## grain-boundary diffusion of interstitial N along the Σ3 (112)[1-10] STGB of CsCl-type RhAl
RPBE results
remark: not checked against measurements
segregation energy from the same defect in bulk RhAl (negative if bound): -1.84 eV